According to r²SCAN, Ag4Zn3Al2 (P-1) has a bulk modulus of 105 GPa.

According to r²SCAN, PtP$_{2}$O$_{7}$ (P$\bar{1}$) has a bulk modulus of 78 GPa.

At the r²SCAN level, TaWSi4 (C2/m) shows a bulk modulus of 212 GPa.

At the r²SCAN+rVV10 level, the strontium lanthanum silver selenide SrLaAgSe$_{3}$ (Pnma) shows a bulk modulus of 46 GPa.

At the r²SCAN level, intermetallic La$_{5}$Ir$_{3}$Ga$_{2}$ (I2$_{1}$3) shows a bulk modulus of 78 GPa.

According to r²SCAN+U, NiAl2TeO6 (C2/c) has a bulk modulus of 121 GPa.

At the r²SCAN level, YPd2Au (P4/mmm) shows a bulk modulus of 136 GPa.

At the r²SCAN level, the manganese gold antimonide MnAuSb (F$\bar{4}$3m) shows a bulk modulus of 87 GPa.